Cs2SnI6 in Fm-3m, -2% uniaxial strain along [001] | PET-OMAD-S+D3(BJ) (machine-learned potential) | strain energy: 0.715 meV per atom | uniaxial stress (+ tensile, − compressive): -0.296 GPa
Pt3S2Se4 in C2/m, -2.4% biaxial strain in the (001) plane | PET-MAD-S 1.6+D3(BJ) (machine-learned potential) | strain energy: 10.77 meV per atom | average in-plane stress (tensile positive): -3.376 GPa
TaNbN2 in P-6m2, -2% uniaxial deformation along [0001] | optB88-vdW | strain energy: 10.67 meV per atom | uniaxial stress (+ tensile, − compressive): -15.44 GPa
Nb3Rh in Pm-3n, under biaxial strain of +1.6% in the (001) plane, other dimensions fixed | PET-OMAD-S (machine-learned potential) | strain energy: 11.13 meV per atom | average in-plane stress (tensile positive): 6.453 GPa
Y2In2AlN5 in R-3m, (0001) biaxial strain, ε = +2% | PET-OMAD-S (machine-learned potential) | strain energy: 11.08 meV per atom | average in-plane stress (tensile positive): 6.899 GPa
GaS, 2D form, biaxial in-plane strain ε = +3.6% | PBEsol | strain energy: 21.60 meV per atom | average in-plane stress σ2D (+ tensile, − compressive): 3.241 N/m
stannite Ag2ZnSnS4, shear strain of +3.6% between the [110] and [001] directions | PBE | strain energy: 2.424 meV per atom | τ: 0.915 GPa
Ca3AsPO8 in R3m, +3% uniaxial strain along [11-20] | PBEsol | strain energy: 2.677 meV per atom | uniaxial stress (+ tensile, − compressive): 2.825 GPa
Cs6OCl4 in R-3c, -1% biaxial strain in the (0001) plane | PBE | strain energy: 0.662 meV per atom | average in-plane stress (tensile positive): -0.218 GPa
Ta2Nb2C3Si in R3m, uniaxial [0001] strain of +1.5%, laterally clamped | MACE-MPA-0 (machine-learned potential) | strain energy: 2.711 meV per atom | uniaxial stress (+ tensile, − compressive): 4.600 GPa
2H-SiC in P63mc, -1% uniaxial deformation along [1-100] | MEAM (force field) | strain energy: 1.194 meV per atom | uniaxial stress (+ tensile, − compressive): -3.690 GPa
GeSb2Te4, 2D form, biaxial in-plane strain ε = +2% | PBE | strain energy: 5.332 meV per atom | average in-plane stress σ2D (+ tensile, − compressive): 2.007 N/m